PSG with a cation fraction P/(P + Si) of 1/9 (model Si32P4O74), reaction Si-O + CH3OH → Si-OCH3 + H-O of one molecule with one Si-O bond, at one 1.63 Å bond in a linkage with Si–O–P angle 155°, chosen for a low saddle-point energy, nearest neighbours 4 O for the attacked Si and 1 P plus 1 Si for the leaving O; r²SCAN on r²SCAN+rVV10 geometries (remark: the same calculation in r2SCAN+rVV10 missed its lab check on reaction energies; the glass is a bond-switching model); product-state energy with the free molecule plus empty glass as the zero of energy (negative = more stable) -0.03 eV
La2Si2O7 (amorphous), reaction Si-O + H2 → Si-H + H-O of one molecule with one Si-O bond, at one 1.59 Å bond picked for a low transition state, with the attacked Si bonded to 4 O, and the leaving O to 1 Si and 2 La at angles of 94° and 114° to the bond, before the molecule comes; r²SCAN+rVV10 (remark: a learned potential made the glass); Bader charge on Si at the site of attack 3.21 e; q_Bader(leaving O) -1.56 e
Mn in place of Ti paired with a vacancy of O at the head-to-tail 90° domain wall on (101) in tetragonal PbTiO3, net charge 0, defect placed at (0.5, 0.5, 0.5) and (0.5, 0.5, 0) in non-polar parent-cell coordinates, 89 Å² wall area per defect; PBEsol on r²SCAN+rVV10 geometries (remark: not checked against measurements); defect–domain-wall binding energy (positive = attractive) 0.298 eV; absolute energy difference between the two domains 0.017 eV
gallium zinc oxide (amorphous, 5 Ga per 1 Zn), O atom (bonded to 2 Ga and 1 Zn; 2.43 Å from the defect) at an O vacancy with one H 2.2 Å away (charge -1; as H on metal; the missing O was bonded to 2 Ga and 1 Zn; the metals nearest to the vacant site are Ga at 1.4 Å, Ga at 1.6 Å, Zn at 2.4 Å, Ga at 2.7 Å and Zn at 3.1 Å); r2SCAN meta-GGA (remark: such values missed their lab check; a learned potential made the glass; metals trap two of the electrons); ¹⁷O C_Q 5.83 MHz; EFG asymmetry parameter η 0.50
BF3 on unpassivated, bare Pd(111), not dissociated, surface concentration 0.95E14 cm-2; r²SCAN+rVV10; net atoms-in-molecules (Bader) charge on the adsorbate -0.07 e; ΔWF on adsorption -0.09 eV
amorphous indium gallium zinc oxide with an atomic ratio of In:Ga:Zn = 5:1:3, O atom (bonded to 3 In and 1 Ga at 2.13 to 2.29 Å), melt-quench model no. 6, without defects; r2SCAN meta-GGA (remark: such values missed their lab check; a learned potential made the glass); ¹⁷O C_Q 3.06 MHz; EFG asymmetry parameter η 0.62
indium gallium oxide (amorphous, 1 In per 1 Ga), O atom (bonded to 3 In; 2.38 Å from the defect) at interstitial H (charge +1; as a hydroxyl; nearest metals In at 2.5 Å, Ga at 2.7 Å, In at 2.7 Å, In at 2.8 Å and Ga at 2.9 Å); r2SCAN meta-GGA (remark: not checked against measurements; a learned potential made the glass; without the cell's charged background, about 0.2 eV higher per unit of positive charge; with the core hole its sign may differ); O 1s BE shift (initial state only) vs. mean O BE of the defect-free film -1.07 eV; O 1s binding energy shift in the initial-state approximation, relative to the same atom without the defect 0.13 eV
bare RuAl(110), N atom (bonded to 2 C and Zr, and to Ru of the surface; one of 2 alike) of intact adsorbed ZrCp(NMe2)3, coverage 1.00 per nm²; r²SCAN ΔSCF on r²SCAN+rVV10 geometries (remark: not checked against measurements); core-level N 1s binding-energy shift (relative to N bonded to 2 C and Zr in gaseous ZrCp(NMe2)3, a mean over 3 such atoms, after adding the adsorbate-free surface's work function) 0.61 eV; initial-state part of the N 1s shift (relative to N bonded to 2 C and Zr in gaseous ZrCp(NMe2)3, a mean over 3 such atoms, after adding the adsorbate-free surface's work function) 2.74 eV; final-state (screening) part of the N 1s shift (relative to N bonded to 2 C and Zr in gaseous ZrCp(NMe2)3, a mean over 3 such atoms, after adding the adsorbate-free surface's work function) -2.13 eV
one additional O atom incorporated in an amorphous TaB2 matrix, single configuration, highest saddle point along the easiest infinite (percolating) pathway, B/Ta/Ta neighbours at 1.40/1.99/2.03 Å, no zero-point correction; PBEsol on rescaled r²SCAN geometries (remark: not checked against measurements; an unconverged hop may be higher; for H in metallic glasses such barriers are mostly above the measured ones; a learned potential made the glass); permeation activation energy (per atom, referenced to gas-phase triplet O2) 0.04 eV; diffusivity activation energy (Ea) 2.44 eV
2H-MoSe2 in P63/mmc, interstitial Ar, with the pure elements as reservoirs; HSE06 hybrid DFT (remark: a lower state may be missing; not checked against measurements); defect formation energy with EF halfway between the VBM and CBM 3.71 eV; stable charge state q at midgap EF 0.00 e; E_form at the VBM (q = 0) 3.71 eV
OH-terminated m-ZrO2(-111) (4.5 bridging OH nm⁻²), C atom (bonded to 2 H, C and Al, and to Zr of the surface) of intact adsorbed AlEt3, adsorbed at an areal density of 0.75/nm²; HSE06 ΔSCF on r²SCAN+rVV10 geometries (remark: its lab check passed, but had no case like this; a bond of the surface opens); EB(C 1s) (adsorbate-free surface E_vac = 0, calibrated to one experimental line) 288.19 eV
Ge(111), with one Cl on each top Ge atom, after adsorbing 3.2 Cl per nm², 1.25 nm² cell; r²SCAN+rVV10 (remark: a rebuilt layer, which a real surface needn't reach; this method missed its lab check on level shifts); ΔV_vac relative to the unmodified surface, referenced to the bulk-like potential in the slab interior 0.27 eV
bare Pt(111) slab, surface Pt atom (bonded to H and 9 Pt, and to Si of the adsorbate; 0.1 Å above the adsorbate-free surface's top heavy atom; one of 2 alike) beside reacted SiH4 (split into SiH (on Pt) and 3 × H (on Pt)), adsorbed at an areal density of 0.94/nm²; r²SCAN+rVV10 (remark: other products may be lower); d(Pt–H) 1.84 Å; shortest Pt-Pt bond distance 2.79 Å; d_max(Pt–Pt) 2.87 Å; Pt–Si bond length to the adsorbate 2.28 Å
indium zinc oxide (amorphous, 2 In per 1 Zn), O atom (neighbours Zn at 1.96 Å (which has 5 O), In at 2.12 Å (6 O), In at 2.17 Å (6 O), In at 2.42 Å (6 O)), defect-free, melt-quenched sample 8, broadened by 1 eV, energy scale aligned to the experimental peak of ZnO; r²SCAN with half a core hole (remark: such values missed their lab check; a learned potential made the glass); E_onset (O K-edge, σ = 0.25 Mb) 531.17 eV; O K-edge XAS centroid (528–548 eV) 538.64 eV; O K-edge XAS peak position (1st of 4 peaks) 533.2 eV; hν at the 2nd of 4 O K-edge absorption maxima 535.5 eV; hν at O K-edge XAS peak 3 of 4 539.9 eV; oxygen K-edge absorption peak energy (4th of 4 peaks) 544.3 eV
bare W(110) slab, surface W atom (bonded to 10 W, and to Ti and I of the adsorbate; level with the adsorbate-free surface's top heavy atom; one of 4 alike) beside reacted TiI4 (split into I3Ti (on W) and I (on W)), adsorbed at an areal density of 0.88/nm²; r²SCAN on r²SCAN+rVV10 geometries (remark: other products may be lower); Bader charge on W in the ground state -0.08 e; Bader charge on W in the core-hole state, including the charge of the hole -0.68 e; initial-state ΔBE(W 4f7/2) range across like atoms (max − min) 0.29 eV
Mo((CH3)3CN)2Cl2 adsorbed on Mo(110) precovered with 9.1 O per nm², surface cell area 1.75 nm²; rev-vdW-DF2 (remark: an adsorbed state may be short-lived; it may split as it lands); shortest Mo_ads–Mo_surf distance 2.56 Å; shortest N-Mo distance (adsorbate N, surface Mo) 2.02 Å; shortest Cl-Mo distance (adsorbate Cl, surface Mo) 2.56 Å; largest C-C bond length inside the adsorbate 1.54 Å; longest intra-adsorbate Mo-N bond length 1.95 Å; C–N bond length in the adsorbate 1.49 Å
amorphous CoSi, melt-quenched, begun with parallel moments; DFT (PBEsol) (remark: a learned potential made the glass); Co-to-closest-Co separation (typ.) 2.53 Å; typical Co–Si distance (closest Si to each Co) 2.23 Å; Si-to-closest-Si separation (typ.) 2.51 Å
HfSiO4 in I41/amd, interstitial Ni; r²SCAN with HSE06 band edges (remark: a lower state may be missing; a further charge may be stable); highest stable charge q 3 e
FSG (SiOF) with 7 at.% F (modeled as Si36F8O68), reaction Si-O + HBr → Si-Br + H-O of one molecule with one Si-O bond, for a single 1.62 Å bond selected for its low transition-state energy, attacked Si coordinated by 1 F and 3 O, leaving O by 2 Si, Si–O–Si angle 122°; PBE0-D3(BJ) on r²SCAN+rVV10 geometries (remark: barely checked against measurements; the glass is a bond-switching model; probably about 0.2 eV too low, to judge by coupled cluster on molecules; the attacked bond doesn't fully break); relative TS energy ΔETS (w.r.t. the gas-phase reactant and guest-free glass) 0.99 eV; ΔE‡ relative to the molecule's lowest minimum beside the bond 0.94 eV
monoclinic ZrO2 (P21/c) alloyed with Mg and Ta at 6.25% and 12.5% of the metal sites, respectively, zero pressure, one Zr26Ta4Mg2O64 SQS; DFT-LDA (remark: not checked against measurements); relative energy (polar Pca2_1 phase = 0) -50.3 meV per formula unit
H-covered Si(110), band of the bend of GeH bonded to Ge and two Si (4 modes per cell) at the reacting site before the step H* + H* → H2(g) (at two bonded surface atoms (Ge-H and Ge-H)), 1.3 nm² cell; r²SCAN+rVV10 (remark: not checked against measurements); IR intensity per cell with the field normal to the surface 2.3 km/mol
GeSe (amorphous), reaction Ge-Se + HCl → Ge-Cl + H-Se of one molecule with one Ge-Se bond, single site selected for low ETS, d(Ge–Se) = 2.41 Å, θ(Ge–Se–Ge) = 113°, attacked Ge bonded to 1 Se + 3 Ge, leaving Se to 2 Ge; r²SCAN on r²SCAN+rVV10 geometries (remark: the same calculation in r2SCAN+rVV10 missed its lab check on reaction energies; a learned potential made the glass; the attacked bond doesn't fully break); product-state energy with the free molecule plus empty glass as the zero of energy (negative = more stable) 0.37 eV
tetragonal TiBaO3 in P4mm, point defect Ca_Ba; DD-RSH-CAM (remark: the perfect host is probably unstable at 0 K; the carriers may be the host's own; a charge may not be stable); highest stable charge q 2 e
the reaction Al(iPr-amd)(CH3)2* → Al(CH3)2* + iPr-amd* on Al/Cu-terminated θ-CuAl2(101), iPr-amd: N,N'-diisopropylacetamidinate; rev-vdW-DF2 (remark: this method missed its lab check); activation energy (Ea) relative to the adsorbed reactant state 0.18 eV; transition-state energy referenced to the vapour-phase reactant -0.81 eV
hexagonal HfB2 in P6/mmm, point defect Sn_Hf; PBEsol on r²SCAN geometries (remark: not checked against measurements; may not be converged with the cell's size); defect formation energy of dissolved Sn, chemical potentials fixed by bulk Sn and bulk Hf 7.06 eV
Pca2₁ Hf0.25Zr0.75O2 with 6.25% Al on cation sites, compensated by vacancies on 1.56% of O sites, stress-free, single Zr23Hf7Al2O63 special quasirandom structure, collective polarization reversal through the nonpolar tetragonal intermediate; r²SCAN+rVV10; average anion displacement relative to the cations 0.424 Å; effective charge per anion over the polarization reversal path -1.97 e
wurtzite GaN in P63mc, Be on Ga's site next to Mg on Ga's site, net spin 1 μB at charge -1 and 0 μB at charge -2; HSE06 + one-dimensional multiphonon theory (remark: the pair isn't bound at some charges; from an extrapolated curve; near or past the s-wave limit, so it only shows fast capture; such values missed their lab check badly, and real capture can be far faster); hole capture cross section by direct multiphonon emission at 300 K for the defect in charge state -2 2.1e-13 cm²; hole capture cross section by direct multiphonon emission at 150 K for the defect in charge state -2 3.2e-13 cm²; hole capture cross section by direct multiphonon emission at 450 K for the defect in charge state -2 2e-13 cm²; Cp (300 K, direct multiphonon capture, defect charge q = -2 before capture) 2.1e-06 cm³/s; activation energy of the hole capture cross section near 300 K for charge state -2 -0.01 eV
alpha-quartz SiO2, S_O–C_O pair, charge +1, spin 1/2, about C1 symmetry, nucleus: S with 1 C at 1.76 Å and 2 Si at 2.18 to 2.27 Å, part of the defect, 1.76 Å from the atom with the most spin; r²SCAN on HSE06 geometries (remark: the sign means little, as η is near 1); ³³S nuclear quadrupole coupling constant 23.2 MHz
a shorted capacitor of wurtzite Al0.86B0.14N (0001) between Ta(111) electrodes, 8 cation planes thick, ordered alloy with zigzag chains of the rarer cation, bcc Ta strained to fit the film, single domain, at the interface that the polarization points away from; r²SCAN+rVV10 (remark: not checked against measurements; an electrode reconstructed; an interface reacted); d_int (last cation plane of the film to first plane of the electrode) 2.27 Å; buckling of the interfacial electrode plane 0.41 Å; net charge of the nearer electrode half by Bader partitioning, normalised to interface area 5.11 e/nm²; mean Bader charge q_Bader of the film's outermost N -2.23 e; maximum vertical offset Δz of the film's N from its outermost cations (positive toward the electrode) 0.96 Å
indium zinc oxide (amorphous, 1 In per 2 Zn), H atom (of a hydroxyl; nearest O at 0.974 and 1.98 Å; its O has Zn at 2.04 Å (which has 4 O), In at 2.16 Å (6 O), Zn at 2.20 Å (5 O)) at interstitial H (charge +1; as a hydroxyl; nearest metals Zn at 2.4 Å, Zn at 2.5 Å, Zn at 2.5 Å, In at 2.6 Å and Zn at 2.6 Å); HSE06 on r²SCAN geometries (remark: such values missed their lab check, which had only other elements; a learned potential made the glass); nuclear quadrupole coupling constant C_Q of ²H 0.272 MHz; EFG asymmetry parameter η 0.04
initially bare α-Al2O3(1-102), after replacing 12.3 O per nm² by S, 1.22 nm² surface cell; r²SCAN+rVV10 (remark: a rebuilt layer, which a real surface needn't reach; from a provisional projection); average S–Al ICOHP of added S bonded to 3 Al -4.84 eV; mean S-Al bond order (ICOBI) for added S bonded to 3 Al 0.66
CuAu-I ordered GaInAs2 in P-4m2, point defect Fe_Ga, alloy with ordered site occupancies, energetically preferred defect structure taken separately for each charge; r2SCAN meta-GGA (remark: one charge would lose its carrier to a band; not checked against measurements); (−/0) acceptor level above the valence band 0.41 eV; pressure coefficient of the (0/-1) transition level relative to the valence band maximum -2 meV/GPa; pressure coefficient of the depth of the (0/-1) charge transition level below the conduction band edge 98 meV/GPa